First-principles data

According to HSE06-D3(BJ)//r2SCAN+rVV10, the reaction Cu* + DME(g) → Cu(DME)* (DME = 1,2-dimethoxyethane) at a top Cu atom (originally bonded to 4 Cl) on CuCl2(001) (1.67 nm² cell) (remark: not checked against measurements; a lower magnetic state may exist; a state may be metastable) has a reaction energy of the ligand's uptake of 0.27 eV. At the HSE06 on r2SCAN geometries (VASP) level, B_C at a triple Shockley stacking fault (3SSF) of type (5,3) on (0001) in carborundum (P6$_{3}$mc, no. 186) (4H polytype, Zhdanov numbers counted towards the Si face, charge -1) (remark: not checked against measurements; uncertain by about 0.01 eV from the potential step across the fault) shows an energy change on moving the guest from a bulk cubic site on its lower-energy side of the polar fault to the site nearest the fault plane (negative if bound) of 0.065 eV.